DFT results

Within PBE+D3(BJ), 1T-HfSe2 [P-3m1] (-2% biaxial strain in the (0001) plane) is found to have a strain component in the direction normal to (0001) of 0.722 %.